r²SCAN with HSE06 band edges run on Ba2HN in R-3m, No. 166, substitutional Ho on the Ba site (remark: further charges may be stable; 4f levels left out) finished: (+1/0) CTL below the CBM = 0.00 eV
DFT (r2SCAN) run on B2MgO5Sr(001) in P21/c, No. 14, O termination above Sr, from the bulk band edges finished: ionization energy = 6.2 eV
DFT (r2SCAN) run on m-HfO2, Zr–Sr complex (Zr_Hf–Sr_Hf) finished: pairing energy (positive if bound) for (Sr_Hf-Zr_Hf)^{-1} formed from Sr_Hf^{-1} + Zr_Hf^{0} = 0.04 eV, pairing energy (positive if bound) for (Sr_Hf-Zr_Hf)^{-2} formed from Sr_Hf^{-2} + Zr_Hf^{0} = 0.04 eV
r²SCAN+rVV10 run on Ag2PSbSr2(11-24) in P-6m2, No. 187, Ag2PSbSr2 termination above Ag2PSbSr2 finished: outward displacement of the outermost P atoms relative to the slab centre = -0.34 Å, outward displacement of the outermost Sb atoms relative to the slab centre = 0.45 Å
hybrid DFT (HSE06) run on Cu2AlBSe4 in I-4, (102) surface, ending in Se over Cu2AlBSe2, from the bulk band edges finished: electron affinity χ = 3.3 eV
r²SCAN with HSE06 band edges run on BeCu2Se4Si in I-42m, No. 121, Cu-on-Be antisite defect finished: number of unpaired electrons per defect of charge 0 = 1, number of unpaired electrons per defect of charge -1 = 0.00
DFT (r2SCAN) run on CaPPd3(011) in Aea2, No. 41, half a layer of Pd termination above Pd and P finished: workfunction = 4.2 eV
hybrid DFT (HSE06) run on 4H-CSi, H–Al complex (H_i–Al_Si) finished: pairing energy (positive if bound) for (Al_Si-H_i)^{0} formed from Al_Si^{-1} + H_i^{+1} = 1.24 eV, pairing energy (positive if bound) for (Al_Si-H_i)^{-2} formed from Al_Si^{-1} + H_i^{-1} = -0.39 eV
r²SCAN with HSE06 band edges run on Ga2P4Sr3 in C2/c, No. 15, substitutional O on the P site, 8f site at (0.16, 0.08, 0.58) finished: number of unpaired electrons per defect of charge +1 = 0.00, number of unpaired electrons per defect of charge 0 = 1, number of unpaired electrons per defect of charge -1 = 0.00
DFT (r2SCAN) run on Cu2ErSi2(101) in I4/mmm, No. 139, Er termination above Cu finished: workfunction = 2.6 eV
r²SCAN with HSE06 band edges run on delafossite CuO2Sc in R-3m, No. 166, substitutional F on the O site, in the growth regime where the defect forms most readily finished: formation energy E_f of the defect with charge +1 for a Fermi level at the top of the valence band = 0.28 eV, formation energy E_f of the defect with charge 0 for a Fermi level at the top of the valence band = 2.92 eV, formation energy E_f of the defect with charge -1 for a Fermi level at the top of the valence band = 5.58 eV
r²SCAN with HSE06 band edges run on NaLuS2 in R-3m, Mg on Lu's site, in the growth that favours it most finished: formation energy E_f of the defect with charge +1 for a Fermi level at the top of the valence band = 0.78 eV, formation energy E_f of the defect with charge 0 for a Fermi level at the top of the valence band = 0.98 eV, formation energy E_f of the defect with charge -1 for a Fermi level at the top of the valence band = 1.39 eV